{"compound": "4H-CSi", "system": "Zn_Si, 4H polytype, charge -1, spin 1/2, on the hexagonal site of Si, about Cs symmetry, nucleus: C with 4 Si at 1.88 to 1.90 Å, 5.99 Å from the atom with the most spin, mean of 2 alike", "method": "hybrid DFT (HSE06)", "A_iso(¹³C) [MHz]": 3.84, "b(¹³C) (where A∥ = a + 2b) [MHz]": 2.64, "local spin population from Voronoi analysis [electrons]": 0.022, "s-orbital spin population in the atom's PAW sphere [electrons]": 0.001, "atomic p spin population ρp (PAW sphere) [electrons]": 0.014}